Calculated properties

| formula | case | functional | remark | C_Q (e²qQ/h) of ¹⁷O [MHz] | η (EFG) |
|---|---|---|---|---|---|
| amorphous InGaZnO4 cooled from the melt at 270 K/ps | O atom (bonded to 1 In and 2 Ga at 1.84 to 2.12 Å), defect-free, melt-quenched sample 4 | DFT-r2SCAN | such values missed their lab check; a learned potential made the glass | 5.08 | 0.47 |